F adsorbed on clean AlN(10-10), coverage 2.2 nm⁻², reaction HF(g) → F(surface) + 1/2 H2(g), 0.93 nm² cell
functional: rev-vdW-DF2//r2SCAN+rVV10
remark: not checked against measurements
integral reaction energy at this coverage, averaged from zero coverage: -0.98 eV

silicon (110), monolayer hydrogen-terminated (one H per top Si atom), after 2.4 H per nm² are replaced by fluorine, reaction H(surface) + 1/2 F2(g) → F(surface) + 1/2 H2(g), 1.25 nm² cell
functional: rev-vdW-DF2//r2SCAN+rVV10
remark: r2SCAN+rVV10 missed its lab check on metals
integral reaction energy at this coverage, averaged from zero coverage: -3.70 eV

initially clean monoclinic HfO2(-111) with 3.1 HBr per nm² adsorbed, reaction HBr(g) → HBr(surface, split or whole), 1.31 nm² cell
functional: HSE06//r2SCAN+rVV10
remark: not checked against measurements; a rebuilt layer, which a real surface needn't reach
integral reaction energy at this coverage, averaged from zero coverage: -1.71 eV
mean ΔE_rxn from 1.5 nm⁻² up to this coverage: -1.53 eV

(2×2)-O/Ru(0001) (1/4 ML O, hcp) with an additional 15.9 F nm⁻² adsorbed, reaction HF(g) → F(surface) + 1/2 H2(g), 1.01 nm² cell
functional: rev-vdW-DF2//r2SCAN+rVV10
remark: r2SCAN+rVV10 missed its lab check; a rebuilt layer, which a real surface needn't reach
integral reaction energy at this coverage, averaged from zero coverage: 0.35 eV

β-Si3N4(0001) with 6.0 NH2 and 6.0 NH per nm², after adsorbing 4.0 HCl per nm², reaction HCl(g) → HCl(surface, split or whole), 1.50 nm² cell
functional: rev-vdW-DF2//r2SCAN+rVV10
remark: not checked against measurements
integral reaction energy at this coverage, averaged from zero coverage: -1.03 eV
mean ΔE_rxn from 2.7 nm⁻² up to this coverage: -0.82 eV

fluorinated bixbyite In2O3(111) slab with 3.4 F_bridge per nm² plus 1.1 adsorbed HF per nm², reaction HF(g) → HF(surface, split or whole), 1.78 nm² cell
functional: r2SCAN+rVV10
remark: not checked against measurements; a rebuilt layer, which a real surface needn't reach
integral reaction energy at this coverage, averaged from zero coverage: -1.32 eV
mean ΔE_rxn from 0.6 nm⁻² up to this coverage: -1.29 eV

initially clean Al(110) after adsorption of 13.3 Cl atoms per nm², reaction HCl(g) → Cl(surface) + 1/2 H2(g), 0.90 nm² cell
functional: RPBE//r2SCAN+rVV10
remark: r2SCAN+rVV10 missed its lab check; a rebuilt layer, which a real surface needn't reach
integral reaction energy at this coverage, averaged from zero coverage: -1.07 eV

H adsorbed on clean RuAl(110), coverage 16.0 nm⁻², reaction H(g) → H(surface), 1.00 nm² cell
functional: RPBE//r2SCAN+rVV10
remark: r2SCAN+rVV10 missed its lab check; r2SCAN+rVV10's magnetism here may be an artefact
integral reaction energy at this coverage, averaged from zero coverage: -2.68 eV

NH2/NH3-terminated GaN(0001) (3:1, one ligand on every top Ga) after NH2-to-F exchange at 2.9 sites/nm², reaction NH2(surface) + HF(g) → F(surface) + NH3(g), 1.05 nm² cell
functional: rev-vdW-DF2//r2SCAN+rVV10
remark: not checked against measurements; the polar slab has an unscreened field
integral reaction energy at this coverage, averaged from zero coverage: -1.10 eV
mean ΔE_rxn from 1.0 nm⁻² up to this coverage: -1.02 eV

initially clean Ni(100) after adsorption of 4.2 N atoms per nm², reaction 1/2 N2(g) → N(surface), 0.96 nm² cell
functional: rev-vdW-DF2//r2SCAN+rVV10
remark: r2SCAN+rVV10 missed its lab check; its electronic state is in doubt
integral reaction energy at this coverage, averaged from zero coverage: -1.11 eV
mean ΔE_rxn from 1.0 nm⁻² up to this coverage: -1.12 eV

monolayer MoS2, after adsorbing 8.6 O per nm², reaction H2O(g) → O(surface) + H2(g), 1.40 nm² cell
functional: rev-vdW-DF2//r2SCAN+rVV10
remark: not checked against measurements; a rebuilt layer, which a real surface needn't reach
integral reaction energy at this coverage, averaged from zero coverage: 1.25 eV

rearranged fluorinated wurtzite-type ZnO(10-10) with surface F, after 2-for-1 replacement of oxygen by fluorine (1.5 O replaced per nm²), reaction O(surface) + 2 HF(g) → 2 F(surface) + H2O(g), 1.34 nm² cell
functional: HSE06//r2SCAN+rVV10
remark: not checked against measurements; a rebuilt layer, which a real surface needn't reach
integral reaction energy at this coverage, averaged from zero coverage: -1.38 eV
mean ΔE_rxn from 0.7 nm⁻² up to this coverage: -1.46 eV

initially bare W(110), after adsorbing 10.6 Cl per nm², reaction Cl(g) → Cl(surface), 0.85 nm² cell
functional: r2SCAN+rVV10
remark: this method missed its lab check
integral reaction energy at this coverage, averaged from zero coverage: -3.96 eV

Cl adsorbed on clean TiN(100), coverage 16.8 nm⁻², reaction HCl(g) → Cl(surface) + 1/2 H2(g), 0.71 nm² cell
functional: r2SCAN+rVV10
remark: not checked against measurements; a rebuilt layer, which a real surface needn't reach; the slab may be too thin
integral reaction energy at this coverage, averaged from zero coverage: -0.81 eV

initially bare anatase TiO2(101), after replacing 3.4 O per nm² by 2 F each, reaction O(surface) + F2(g) → 2 F(surface) + 1/2 O2(g), 1.16 nm² cell
functional: r2SCAN+rVV10
remark: not checked against measurements
integral reaction energy at this coverage, averaged from zero coverage: -4.68 eV

initially clean Ge(100)-p(2×2) with buckled dimers after adsorption of 1.6 Br atoms per nm², reaction HBr(g) → Br(surface) + 1/2 H2(g), 1.28 nm² cell
functional: HSE06//r2SCAN+rVV10
remark: r2SCAN+rVV10 missed its lab check on metals
integral reaction energy at this coverage, averaged from zero coverage: -1.30 eV

initially bare Cu(111), after adsorbing 9.1 O per nm², reaction 1/2 O2(g) → O(surface), 0.66 nm² cell
functional: r2SCAN+rVV10
remark: this method missed its lab check; a rebuilt layer, which a real surface needn't reach
integral reaction energy at this coverage, averaged from zero coverage: -1.70 eV
mean ΔE_rxn from 6.1 nm⁻² up to this coverage: -1.55 eV

initially clean Ir(111) after adsorption of 1.3 I atoms per nm², reaction HI(g) → I(surface) + 1/2 H2(g), 0.76 nm² cell
functional: RPBE//r2SCAN+rVV10
remark: r2SCAN+rVV10 missed its lab check
integral reaction energy at this coverage, averaged from zero coverage: -1.30 eV

rearranged OH-terminated amorphous Ta2O5 after adsorption of 6.3 HF/nm², reaction HF(g) → HF(surface, split or whole), 1.27 nm² cell
functional: r2SCAN+rVV10
remark: not checked against measurements; a rebuilt layer, which a real surface needn't reach; one patch of a glass that a learned potential made
integral reaction energy at this coverage, averaged from zero coverage: -1.25 eV
mean ΔE_rxn from 4.7 nm⁻² up to this coverage: -1.14 eV

fluorinated α-Al2O3(0001), with 15.3 bridging F per nm², after replacing 0.7 O per nm² by 2 F each, reaction O(surface) + F2(g) → 2 F(surface) + 1/2 O2(g), 1.37 nm² cell
functional: r2SCAN+rVV10
remark: not checked against measurements; a rebuilt layer, which a real surface needn't reach
integral reaction energy at this coverage, averaged from zero coverage: -3.27 eV

fluorinated MgO (111) facet (13.1 bridging F/nm² before exchange) that has lost 3.3 O/nm² and gained 2 F for every O lost, reaction O(surface) + F2(g) → 2 F(surface) + 1/2 O2(g), 0.92 nm² cell
functional: r2SCAN+rVV10
remark: not checked against measurements; a rebuilt layer, which a real surface needn't reach
integral reaction energy at this coverage, averaged from zero coverage: -4.53 eV

rearranged form of bare C54-TiSi2(001), after adsorbing 7.7 Cl per nm², reaction HCl(g) → Cl(surface) + 1/2 H2(g), 1.57 nm² cell
functional: rev-vdW-DF2//r2SCAN+rVV10
remark: not checked against measurements; a rebuilt layer, which a real surface needn't reach
integral reaction energy at this coverage, averaged from zero coverage: -1.48 eV

(2×1)-reconstructed Si0.5Ge0.5(100) surface with every dimer atom capped by a single Cl, after adsorbing 3.3 × 10¹⁴ O atoms/cm², reaction 1/2 O2(g) → O(surface), 1.23 nm² cell
functional: r2SCAN+rVV10
remark: this method missed its lab check on metals; a rebuilt layer, which a real surface needn't reach; one random arrangement of the alloy
integral reaction energy at this coverage, averaged from zero coverage: -3.85 eV
mean ΔE_rxn from 1.6 nm⁻² up to this coverage: -3.96 eV

initially clean monoclinic ZrO2(-111) with 1.5 HBr per nm² adsorbed, reaction HBr(g) → HBr(surface, split or whole), 1.33 nm² cell
functional: rev-vdW-DF2//r2SCAN+rVV10
remark: not checked against measurements
integral reaction energy at this coverage, averaged from zero coverage: -1.95 eV
mean ΔE_rxn from 0.8 nm⁻² up to this coverage: -1.94 eV

initially bare Ag(100), after adsorbing 6.0 Cl per nm², reaction Cl(g) → Cl(surface), 1.33 nm² cell
functional: r2SCAN+rVV10
remark: this method missed its lab check
integral reaction energy at this coverage, averaged from zero coverage: -3.43 eV

rearranged bare β-Ga2O3(010) after HCl adsorption to a coverage of 0.7 nm⁻², reaction HCl(g) → HCl(surface, split or whole), 1.37 nm² cell
functional: HSE06//r2SCAN+rVV10
remark: not checked against measurements; a rebuilt layer, which a real surface needn't reach
integral reaction energy at this coverage, averaged from zero coverage: -2.07 eV

a-InGaZnO4 with surface OH (rearranged structure) after OH → F exchange at 3.4 sites/nm², reaction OH(surface) + HF(g) → F(surface) + H2O(g), 1.16 nm² cell
functional: r2SCAN+rVV10
remark: not checked against measurements; one patch of a glass that a learned potential made
integral reaction energy at this coverage, averaged from zero coverage: -0.24 eV
mean ΔE_rxn from 1.7 nm⁻² up to this coverage: -0.13 eV

restructured a-SiO2 with F after substituting 2 F for each of 2.8 O atoms per nm², reaction O(surface) + 2 HF(g) → 2 F(surface) + H2O(g), 1.45 nm² cell
functional: RPBE//r2SCAN+rVV10
remark: not checked against measurements; one patch of a glass that a learned potential made
integral reaction energy at this coverage, averaged from zero coverage: -0.89 eV
mean ΔE_rxn from 2.1 nm⁻² up to this coverage: -0.52 eV

Cl adsorbed on clean InP(110), coverage 16.3 nm⁻², reaction 1/2 Cl2(g) → Cl(surface), 1.47 nm² cell
functional: RPBE//r2SCAN+rVV10
remark: r2SCAN+rVV10 missed its lab check on metals; a rebuilt layer, which a real surface needn't reach
integral reaction energy at this coverage, averaged from zero coverage: -1.13 eV
mean ΔE_rxn from 12.2 nm⁻² up to this coverage: -0.83 eV